Computed values

When gadolinium gallium garnet (space group Ia$\bar{3}$d) is calculated with HSE06, on the structure from r2SCAN, of the electrons alone, at long wavelengths, the linear birefringence is 0.000 and the optical index n is 1.935. When it is measured, the refractive index is 1.943 (garnet, single crystal, laser crystal).
We ran HSEsol, of the electrons alone, at long wavelengths on Cd2Zn2Te3Se (space group C2) and found that its linear birefringence is 0.022 and its optical index n is 2.670.
We ran HSE06, of the electrons alone, at long wavelengths on delafossite CuInO2 (space group R-3m) and found that its linear birefringence is 0.171 and its optical index n is 2.084.
We ran HSE06, of the electrons alone, at long wavelengths on Al2Te4O11 (space group P21/c) and found that its linear birefringence is 0.043 and its optical index n is 1.908.
When strontium bismuth tantalate (space group I4/mmm) is calculated with r2SCANh, of the electrons alone, at long wavelengths, the linear birefringence is 0.094 and the optical index n is 2.270. Measurements on SrBi2Ta2O9 (Cmc21) find a refractive index of 2.25 (film, at 1064 nm).
We ran HSE06, of the electrons alone, at long wavelengths on Si7C (space group P-43m) and found that its linear birefringence is 0.000 and its optical index n is 3.427.
We ran r2SCAN, of the electrons alone, at long wavelengths on strontium pyrotantalate (space group Cmcm) and found that its linear birefringence is 0.081 and its optical index n is 2.031.
When yttrium chromate(V) (space group I4$_{1}$/a) is calculated with HSE06, on the structure from r2SCAN+U, of the electrons alone, at long wavelengths, the linear birefringence is 0.068 and the optical index n is 2.151.
We ran HSE06, of the electrons alone, at long wavelengths on Al2 Ge2 O7 (space group C2/c) and found that its linear birefringence is 0.022 and its optical index n is 1.691.
We ran HSEsol, of the electrons alone, at long wavelengths on Cs1 Mg4 P3 (space group P4/mmm) and found that its linear birefringence is 0.208 and its optical index n is 2.441.
When Ga1 O9 V3 (space group C2/c) is calculated with r2SCAN+U, of the electrons alone, at long wavelengths, the linear birefringence is 0.042 and the optical index n is 1.951.
We ran HSE06, on the structure from r2SCAN+U, of the electrons alone, at long wavelengths on γ-lithium iron(III) oxide and found that its linear birefringence is 0.134 and its optical index n is 2.249. Experimentally, LiFeO2 (phase not stated) has a refractive index of 2.14 (at 589 nm).
When BaTi2O5 (space group C2) is calculated with HSE06, of the electrons alone, at long wavelengths, the linear birefringence is 0.046 and the optical index n is 2.115.
We ran HSE06, of the electrons alone, at long wavelengths on La3 O6 Y1 (space group R$\bar{3}$) and found that its linear birefringence is 0.024 and its optical index n is 1.925.
We ran HSE06, of the electrons alone, at long wavelengths on rooseveltite (bismuth arsenate) and found that its linear birefringence is 0.100 and its optical index n is 2.052. Experiment gives it a refractive index of 2.2 (rooseveltite, at 589 nm).
When Bi3 Nd1 O6 (space group R3) is calculated with r2SCANh, of the electrons alone, at long wavelengths, the linear birefringence is 0.041 and the optical index n is 2.317.
When Mo1 O5 P1 (space group Cc) is calculated with HSE06, on the structure from r2SCAN+U, of the electrons alone, at long wavelengths, the linear birefringence is 0.099 and the optical index n is 1.900.
When tetragonal lithium lutetium fluoride is calculated with r2SCAN0, of the electrons alone, at long wavelengths, the linear birefringence is 0.024 and the optical index n is 1.471. Experiment gives it a refractive index of 1.494 (scheelite, at 632.8 nm, along c, 300 K).
When Sm3GaO6 (space group Cmc21) is calculated with r2SCAN, of the electrons alone, at long wavelengths, the linear birefringence is 0.034 and the optical index n is 1.991.
We ran r2SCAN0, of the electrons alone, at long wavelengths on Al1 B6 O18 Sc1 Sr6 (space group R$\bar{3}$) and found that its linear birefringence is 0.016 and its optical index n is 1.696.
When MgZnS2 (space group Pna21) is calculated with B3LYP, of the electrons alone, at long wavelengths, the linear birefringence is 0.020 and the optical index n is 2.081.
We ran r2SCAN, of the electrons alone, at long wavelengths on chalcopyrite CuBSe2 (space group I-42d) and found that its linear birefringence is 0.023 and its optical index n is 2.972.
We ran r2SCAN, of the electrons alone, at long wavelengths on BaSi2-type strontium digermanide and found that its linear birefringence is 0.106 and its optical index n is 3.637.
When Cs2HgI4 (space group P21/m) is calculated with r2SCAN, of the electrons alone, at long wavelengths, the linear birefringence is 0.074 and the optical index n is 1.892.